The band of the rock of CH3 bonded to N (the 3rd highest in wavenumber of 3 such; 4 modes per cell) at the reacting site after the step O-SiMe3* + ZrCp(NMe2)3 → O-Zr(C5H5)(NMe2)2* + SiMe3(NMe2) (earlier: SiMe3(NMe2) binds at O-H and loses NMe2 as HNMe2) on α-cristobalite SiO2(101) with a single-silanol density of 4.9 nm⁻² (A_cell = 1.6 nm²) was studied in r²SCAN+rVV10 (remark: not checked against measurements; the product may have lower forms), where its infrared intensity (per cell, field normal to the surface) equals 14 km/mol.